Calculated properties

| Compound | Space group | Case | Method | Remark | Result |
|---|---|---|---|---|---|
| SiF(ads) layer on ZrSi2(021) (Si-term., c < a < b) | - | A = 0.92 nm² | rev-vdW-DF2 | the surface itself rearranges | electron work function at a surface coverage of 12.0 nm⁻² 6.49 eV; mean atoms-in-molecules (Bader) net charge per adsorbate at 12.0 per square nanometre -0.12 e |
| ethylcyclopentadienyl on the Ir(211) surface | - | A = 1.82 nm² | rev-vdW-DF2 | - | electron work function at a surface coverage of 0.5 nm⁻² 4.92 eV; mean atoms-in-molecules (Bader) net charge per adsorbate at 0.5 per square nanometre -0.09 e; electron work function at a surface coverage of 1.1 nm⁻² 4.48 eV; mean atoms-in-molecules (Bader) net charge per adsorbate at 1.1 per square nanometre -0.14 e; electron work function at a surface coverage of 1.6 nm⁻² 4.12 eV; mean atoms-in-molecules (Bader) net charge per adsorbate at 1.6 per square nanometre -0.16 e |
| pseudomorphic W/V(100) | - | 3-layer film | r2SCAN+rVV10 | the slab's magnetism may be an artefact | work function 4.40 eV; closest film–substrate contact to V, first film layer 2.62 angstrom; atoms-in-molecules (AIM) charge per atom of the first layer -0.43 e; absolute Hirshfeld spin moment per atom of the top layer 0.41 Bohr magnetons; first moment of the top layer's d-projected DOS relative to EF 0.13 eV |
| C-covered RuAl(110) surface with Al/Ru termination (atomic C adlayer) | - | A = 1.01 nm² | rev-vdW-DF2 | the surface itself rearranges; at best metastable in rev-vdW-DF2 | electron work function at a surface coverage of 11.8 nm⁻² 4.65 eV; mean atoms-in-molecules (Bader) net charge per adsorbate at 11.8 per square nanometre -1.38 e |
| iodine adatom layer on the aluminum-terminated Al3Ta(110) surface | - | A = 1.4 nm² | rev-vdW-DF2 | - | electron work function at a surface coverage of 0.7 nm⁻² 4.31 eV; mean atoms-in-molecules (Bader) net charge per adsorbate at 0.7 per square nanometre -0.72 e; electron work function at a surface coverage of 1.4 nm⁻² 4.53 eV; mean atoms-in-molecules (Bader) net charge per adsorbate at 1.4 per square nanometre -0.70 e; electron work function at a surface coverage of 2.9 nm⁻² 4.75 eV; mean atoms-in-molecules (Bader) net charge per adsorbate at 2.9 per square nanometre -0.69 e |
| titanium nitride | Fm-3m | free-standing (111) nanofilm (thickness 1.1 nm), 9 atomic layers, symmetric Ti termination | RPBE on rescaled r2SCAN geometries | this method missed its lab check on elements' work functions | work function 4.33 eV |
| Br adsorbed on clean Al(110), coverage 8.9 nm⁻² | - | cell area 0.90 nm² | RPBE//r2SCAN+rVV10 | a rebuilt layer, which a real surface needn't reach; r2SCAN+rVV10 missed its lab check on level shifts | work function 5.34 eV; ΔWF vs. unmodified surface 1.32 eV |
| pseudomorphic Ir/Mo(110) | - | 2-layer film | r2SCAN+rVV10 | - | work function 5.63 eV; closest film–substrate contact to Mo, first film layer 2.67 angstrom; atoms-in-molecules (AIM) charge per atom of the first layer -0.30 e; absolute Hirshfeld spin moment per atom of the top layer 0.48 Bohr magnetons; first moment of the top layer's d-projected DOS relative to EF -2.09 eV |
| coherently strained Os film on bare TaC(100) | - | 1 ML film | r2SCAN+rVV10 | - | work function 4.24 eV; closest film–substrate contact to C, first film layer 1.91 angstrom; atoms-in-molecules (AIM) charge per atom of the first layer -0.32 e; absolute Hirshfeld spin moment per atom of the top layer 0.00 Bohr magnetons; first moment of the top layer's d-projected DOS relative to EF -1.09 eV |
| nickel monoaluminide | Pm-3m | free-standing (111) nanofilm (thickness 1.07 nm), 13 atomic layers thick, Al-terminated top and bottom, top side covered with 7.1 ordered F adatoms per nm² | RPBE on rescaled r2SCAN geometries | this method missed its lab check on elements' work functions | electron work function W, mean of the top and bottom sides 5.82 eV |
| pseudomorphic Pt/Au(100) | - | 1 ML film | r2SCAN+rVV10 | - | work function 5.89 eV; closest film–substrate contact to Au, first film layer 2.80 angstrom; atoms-in-molecules (AIM) charge per atom of the first layer -0.09 e; absolute Hirshfeld spin moment per atom of the top layer 0.00 Bohr magnetons; first moment of the top layer's d-projected DOS relative to EF -1.57 eV |
| O adsorbed on clean Ru(0001), coverage 5.3 nm⁻² | - | cell area 0.76 nm² | RPBE//r2SCAN+rVV10 | r2SCAN+rVV10 missed its lab check on level shifts | work function 5.20 eV; ΔWF vs. unmodified surface 0.41 eV |